PdAl (P213), (001) surface plane, film thickness 9.8 Å / PBE / surface energy σ: 1.36 J m-2
InCl (Cmcm), (100) surface plane, film thickness 6.4 Å / PBEsol / surface energy σ: 0.20 J m-2
TiZr2N3 (P-3m1), (10-10) surface plane, film thickness 11.0 Å / AM05 (remark: doubtful: it includes the strain energy of another functional's geometry) / surface energy σ: 2.68 J m-2
face-centered cubic Pd, (001) surface plane, film thickness 5.8 Å / PET-OMat-S (machine-learned potential) / surface energy σ: 1.49 J m-2 [observed: Pd (fcc, Fm-3m): mean surface energy = 2.1 J/m²]